First-principles data

compound	symmetry	system	theory	electron affinity χ [eV]
monoclinic InAl2As3	Cc, no. 9	(0 1 0)-oriented surface, 6.2 Å film	AM05	4.5
MgBe2Te3	Cc	(010) surface, 18.9 Å film	GGA-PBEsol	3.4
BaS2	C2/c	(010) surface, 7.0 Å film	HSE06@PBE	1.8
GaAlS3	-	Ga_Al^0 in a sheet, 20-atom cell	LDA	4.5
GaMoO4F	P4/nmm	(100) surface, 16.9 Å film	SCAN+rVV10	5.0
monoclinic WMoSe2Te2	Cm, no. 8	two-dimensional (2D) nanosheet, 2 layers	HSE06+D3	3.7
Cd3ZnS3Se	Cm	(010) surface, 8.1 Å film	HLE16	4.5
orthorhombic vanadium diselenide	Cmce, no. 64	two-dimensional (2D) nanosheet, 2 layers	r²SCAN+D3(BJ)	5.3